Computed values

BaMg7O8 (P-6m2); PBEsol+D3 (remark: doubtful: it includes the strain energy of another functional's geometry); alloy formation enthalpy from the P63/mmc parent compounds BaO and MgO 236.4 meV/atom